{"formula": "zinc-blende SiGe", "case": "N replacing Si (N(Si)), chemically ordered alloy, total spin moment of 1 μ_B in the 0 charge state and 0 μ_B in the -1 charge state, with the -1 state in a metastable geometry", "xc": "HISS", "remark": "the same atoms are lower as another defect; such barriers missed their lab check, and real ones can be far lower", "ΔEb for electron capture, q = 0 (classical, from potential energy curves along the configuration coordinate) [eV]": 0.17, "Marcus barrier for electron capture in charge state 0 [eV]": 0.16}
{"formula": "(0001) surface of β-Si3N4 with NH2 and NH coverages of 6.0 and 6.0 nm⁻²", "case": "Si atom (bonded to 4 Cl, and to N of the surface) of intact adsorbed SiCl4, surface coverage 0.67 nm⁻²", "xc": "r²SCAN ΔSCF on r²SCAN+rVV10 geometries", "remark": "its lab check passed, but had no case like this", "Si 2p3/2 XPS binding energy referred to the vacuum level of the surface before adsorption and calibrated to a single measured peak [eV]": 107.34, "Si 2p3/2 BE shift from the substrate signal [eV]": 2.67, "Si 2p3/2 CLS in the initial-state approximation, relative to the substrate peak [eV]": 2.62, "final-state contribution to the Si 2p3/2 core-level shift relative to the substrate peak [eV]": 0.05}
{"formula": "PtAl", "sg": "P213", "case": "Al on Pt's site paired with one Pt vacancy", "xc": "DFT (PBEsol)", "remark": "the same calculation in r2SCAN missed its lab check on diffusion in compounds", "effective defect formation energy in the stoichiometric compound at 300 °C [eV]": 3.74}
{"formula": "gas-phase dissociative ionization e⁻ + SiMe3(OAc) → SiMe3⁺ + OAc + 2 e⁻", "xc": "r²SCAN-D4//ωB97X-D3(BJ)", "remark": "not checked against measurements", "thermodynamic threshold energy at 0 K [eV]": 11.09}
{"formula": "CoSi", "sg": "P213", "case": "off-center S on Co's site", "xc": "DFT (PBEsol)", "remark": "not checked against measurements", "ΔEf relative to the most stable S site (Co-rich limit set by E_f = 0 for a native defect) [eV]": 4.87, "ΔEf relative to the most stable S site (Si-rich limit set by E_f = 0 for a native defect) [eV]": 0.80, "defect formation energy relative to the lowest-energy S site, with chemical potentials halfway between their extremes [eV]": 2.83}
{"formula": "amorphous SiOCN with 11 at.% H (Si40O40N18C10H14 model)", "case": "one Xe atom, at the diffusion bottleneck of one supercell, ring containing 11 Si, 2 C, 2 N and 7 O, centred 2.32 Å from the nearest atom of the undistorted network, closest approach Xe···H 2.56 Å", "xc": "r²SCAN+rVV10", "remark": "the glass is a bond-switching model", "diffusion jump length λ [Å]": 8.5, "largest net atomic displacement in the glass network on barrier crossing [Å]": 0.1, "ETS − E(shallower site) for that single hop at coarser settings [eV]": 1.42, "single-hop migration barrier from the deeper site (coarser settings) [eV]": 1.43}
{"formula": "gas-phase ion-pair formation e⁻ + GaH2(SiMe3) → GaH2⁻ + SiMe3⁺ + e⁻", "xc": "CCSD(T)//ωB97X-D3(BJ)", "remark": "not checked against measurements", "thermodynamic threshold energy at 0 K [eV]": 8.05}
{"formula": "OH-terminated α-cristobalite SiO2(101) with 4.9 single Si-OH groups per nm²", "case": "band of the bend of OH bonded to Si (the highest in wavenumber of 3 such; one mode per cell) at the reacting site after the step O-H* + Si(nPr)(OMe)3 → O-Si(nPr)(OMe)2* + MeOH, in-plane cell area of 1.6 nm²", "xc": "DFT (PBEsol)", "remark": "not checked against measurements; the product may have lower forms; rough, from few k-points", "IIR per cell (in-plane, x + y) [km/mol]": 35}
{"formula": "TaNF4(a) → TaF4(a) + N(a) step on an ε-TaN(10-11) slab terminated by N", "xc": "harmonic transition-state theory on optB88-vdW//rev-vdW-DF2", "remark": "the same calculation in rev-vdW-DF2 missed its lab check on barriers; the saddle has no imaginary mode on a rigid slab; the barrier may be too low, as DFT didn't follow the whole path", "base-10 logarithm of the forward reaction rate constant in s⁻¹ at 200 °C": -1.4, "base-10 logarithm of the forward reaction rate constant in s⁻¹ at 300 °C": 1.1, "base-10 logarithm of the forward reaction rate constant in s⁻¹ at 400 °C": 2.9, "log10 kb (s⁻¹ per site, unit coverages) at 300 °C": 4.6}
{"formula": "Ca/Ti co-doped zinc-blende AlN (12.5% Ca and 12.5% Ti, as fractions of cation sites)", "case": "fully relaxed Al36Ca6Ti6N48 supercell, one special quasi-random structure", "xc": "HSE06 on r²SCAN+rVV10 geometries", "remark": "not checked against measurements", "ΔE vs. wurtzite (B4) [meV per formula unit]": 62.9}
{"formula": "CuAl2 (copper dialuminide)", "sg": "I4/mcm", "case": "Br bound to the Al vacancy, Br coordinated by 6 Al and 4 Cu", "xc": "r2SCAN meta-GGA", "shortest bromine-aluminum distance [Å]": 2.56, "shortest bromine-copper distance [Å]": 2.73, "Br offset from the closest perfect-lattice Al position (a vacancy) [Å]": 1.06}
{"formula": "Ag", "sg": "Fm-3m", "case": "in shear on (111) along [11-2], other stresses relaxed", "xc": "r2SCAN meta-GGA", "volume strain εV under 17.5% applied shear strain [%]": 0.5, "volume strain εV under 21% applied shear strain [%]": 0.6}
{"formula": "LiPd", "sg": "P-6m2", "case": "averaged over orientations, single crystal with fully diffuse surfaces", "xc": "PBEsol + a Boltzmann size-effect model", "remark": "not checked against measurements; its bulk resistivity comes from a calculation that missed its lab check", "resistivity of a 5 nm wide square wire at 295 K [micro-ohm cm]": 38.5, "resistivity of a 10 nm wide square wire at 295 K [micro-ohm cm]": 21.8, "resistivity of a 20 nm wide square wire at 295 K [micro-ohm cm]": 13.3, "resistivity of a 50 nm wide square wire at 295 K [micro-ohm cm]": 8.07}
{"formula": "amorphous InGaZnO4 of low density (4.75 g/cm³)", "case": "O atom (bonded to 1 Ga and 2 Zn; 2.95 Å from the defect) at an O vacancy holding two H (charge 0; as two H on metals; the missing O was bonded to 1 In and 3 Zn; nearest metals Zn at 1.9 Å, In at 2.0 Å, Zn at 2.1 Å, Zn at 2.9 Å and Zn at 3.1 Å)", "xc": "r2SCAN meta-GGA", "remark": "such values missed their lab check; a learned potential made the glass", "NQCC C_Q for ¹⁷O [MHz]": 4.10, "EFG tensor asymmetry": 0.45}
{"formula": "gas-phase ion-pair formation e⁻ + InCl3(thf) → InCl3⁻ + THF⁺ + e⁻", "case": "thf: tetrahydrofuran", "xc": "PBE0-D3(BJ)//ωB97X-D3(BJ)", "remark": "not checked against measurements", "thermodynamic threshold energy at 0 K [eV]": 7.72}
{"formula": "amorphous HfO2 with 6.7 OH/nm²", "case": "reaction O-[C5H13O2Si]* + MoO2Cl2 → O-MoOCl2(O[C5H13O2Si])* at a full inhibitor layer of trimethoxy(propyl)silane (bound by Si(nPr)(OMe)3 + H* → SiC5H13O2* + CH4O; 2.5 per nm²), 1.19 nm² supercell, gas pressure 10 Pa", "xc": "transition-state theory on HSE06-D3(BJ)//r²SCAN+rVV10", "remark": "not checked against measurements; an unconfirmed saddle; one patch of a glass that a learned potential made; with estimated vibrations", "log10 of the first-order rate constant for reaction of the adsorbed species, in s⁻¹, at 400 °C": 3.2}